First-principles data

isolated slab with 6 metal-atom layers built from bulk P21/c HfO2 in the (100) orientation, with 1 × (O added as a peroxide) on each face per 27 Å² cell / r²SCAN+rVV10 (remark: not checked against measurements) / average bond length of 2-fold coordinated O at the surface with the higher vacuum level 1.95 angstrom / average partial charge (Bader) of O with cation coordination number 2 at the higher-vacuum-level termination -1.17 e / average bond length of 4-fold coordinated O at the surface with the higher vacuum level 2.21 angstrom / average partial charge (Bader) of O with cation coordination number 4 at the higher-vacuum-level termination -1.36 e / mean bond length of peroxide O bound to 1 cation (at the face with the higher vacuum level) 1.97 Å / mean Bader charge of peroxide O bound to 1 cation (at the face with the higher vacuum level) -0.55 e